1. PbFCl-type calcium fluoride bromide [P4/nmm]: r²SCAN+rVV10 average electron effective mass 0.75 m_0
2. Cu3O2(PO4) [Cmc2_1]: DFT-r2SCAN electron effective mass mn* (density of states) 12 m_0, conduction-band effective DOS at 300 K 1.1e+21 cm^-3, energy of the next same-spin conduction band above the lowest conduction band 0.00 eV, effective mass (holes) 8.8 m_0, density-of-states mass md* for holes 8.5 m_0, Nv at 300 K 6.2e+20 cm^-3
3. LaMg2SnSi [I4mm]: DFT-r2SCAN σ_abs/V for a small spherical nanoparticle in water at λ = 400–700 nm 15 μm²/μm³, σ_abs/V for a small spherical nanoparticle in water at λ = 700–1350 nm 5.7 μm²/μm³
4. Sr2AlSn3 [Cm]: DFT-r2SCAN nearest-neighbour Al–Sn distance 2.80 angstrom, nearest-neighbour Sr–Sn distance 3.41 angstrom
5. CoFe2V3(PO4)6 [P1]: r²SCAN+U nearest-neighbour P–O distance 1.48 angstrom, nearest-neighbour V–O distance 1.84 angstrom, nearest-neighbour Co–O distance 1.97 angstrom, nearest-neighbour Fe–O distance 2.08 angstrom
6. HfZrTiNi2Pd2As4 [Pm]: DFT-r2SCAN mean Bader effective charge QB of Hf 1.73 e, mean Bader effective charge QB of Zr 1.69 e, mean Bader effective charge QB of Ti 1.41 e, mean Bader effective charge QB of Ni -0.13 e, mean Bader effective charge QB of Pd -0.48 e, mean Bader effective charge QB of As -0.90 e
7. NaTlCeCl6 [P-31c]: r²SCAN+rVV10 energy above the convex hull 36 meV/atom, cohesive energy per atom 3.76 eV per atom, volumetric mass density 3.45 g/cm3, formation energy with SOC -2.000 eV per atom
8. NdCoC2 [Cc]: DFT-r2SCAN resistivity × MFP, worst axis 242 ×10⁻¹⁶ Ω m²
9. Rb3Cd2NiCl9 [P-3m1]: r²SCAN+U+rVV10 Curie–Weiss temperature -49 K
10. Ca3BiI3 [Pm-3m]: r²SCAN+rVV10 shifted to the HSE06 gap α_dir(589 nm) 4.1 per μm, photovoltaic efficiency limit of a 0.5 μm film from direct optical transitions 22.6 %
11. Co3Si [P63/mmc]: DFT-r2SCAN spectral width of the hyperbolic regime 0.00 eV, average interband ε₂ between 800 and 2500 nm 45
12. RbScGeS3 [P2_1/m]: r²SCAN+rVV10 energy offset between the first and second valence bands 0.93 eV
13. Ba2LuCmO6 [Fm-3m]: DFT-r2SCAN ΔEf -3.08 eV per atom
14. defect chalcopyrite ZnGa2S4 [I-4]: DFT-r2SCAN abs(CQ) for S 16.8 MHz, S NQR frequency ν_NQR (highest line) 8.73 MHz
15. Co2Sb3 [R-3c]: DFT-r2SCAN B0 111 GPa
16. La4CuO7 [C2/m]: DFT-r2SCAN mean Bader effective charge QB of La 2.10 e, mean Bader effective charge QB of Cu 0.97 e, mean Bader effective charge QB of O -1.34 e